Calculated properties

| Formula | Space group | Case | experiment | Method | Remark | Result |
|---|---|---|---|---|---|---|
| Al3Cr4Hf | P4/mmm | - | - | r2SCAN | - | longitudinal speed of sound in a polycrystal 6.216 km/s; transverse speed of sound in a polycrystal 3.813 km/s; elastic Debye temperature 509.4 K |
| Ni13Ti3 | P-6m2 | - | - | MACE-MPA-0 (machine-learned potential) | - | energy of formation -0.33 eV/atom |
| Bi2O6PbSr | R3 | - | - | HSE06 | doubtful: it includes the strain energy of another functional's geometry | energy of formation -1.40 eV/atom |
| Cd2InLiSe4 | I-42m | (001)-plane biaxial strain: +3% | - | PET-OMat-S (machine-learned potential) | - | energy relative to the unstrained cell 6.003 meV/atom; mean in-plane stress, positive in tension 1.067 GPa |
| Be2SSe | I-42d | - | - | PET-OMAD-S (machine-learned potential) | - | shear modulus (Hill average) 56.92 GPa; Young's modulus (Hill average) 139.3 GPa; elastic constant C11 137.9 GPa; elastic constant C12 56.31 GPa; elastic constant C13 57.26 GPa; elastic constant C33 137.3 GPa |
| AgCr2O8Sc | I-4m2 | at 8 gigapascals | - | HSE06 | - | theoretical smallest direct gap 1.596 eV; hole mass (harmonic mean over directions) 1.917 m_e |
| SnGeS3 | P-31m | - | - | r2SCAN+rVV10 | - | density of states within about 0.2 eV of the Fermi level 0.427 states/eV per atom |
| ZrNi2SiGe | I4mm | - | - | TM | doubtful: it includes the strain energy of another functional's geometry | energy of formation -0.80 eV/atom |
| H6K2LiMn | P-3m1 | - | - | PET-OMat-S (machine-learned potential) | without LO-TO splitting | top optical phonon 1587 cm-1 |
| Br5C2Cl6SeTa | Cmc2_1 | - | - | r2SCAN+D3(BJ) | doubtful | hole mass (harmonic mean over directions) 3.689 m_e |
| B2Ge2H12N2 | P2_1/c | - | - | TASK | doubtful | hole mass (harmonic mean over directions) 2.373 m_e |
| Rh7Sn3 | C2/m | uniaxial strain ε = +3% along [010] | - | AM05 | - | theoretical band gap 0.00 eV |
| MnNiS2 | R-3m | - | - | HSE06 | - | largest spin moment on one atom 2.418 μB |
| L11 CoPt | R-3m | - | CoPt (CuAu type, P4/mmm): saturation moment per atom 1 μB (0 K, ordered state) | BEEF-vdW | - | net moment 1.07 μB/atom |
| InAl3P3Sb | Pmm2 | - | - | PET-MAD-S 1.6 (machine-learned potential) | without LO-TO splitting | top optical phonon 424 cm-1 |
| Mo3Te4 | R-3 | - | - | PBEsol | - | energy of formation -0.26 eV/atom |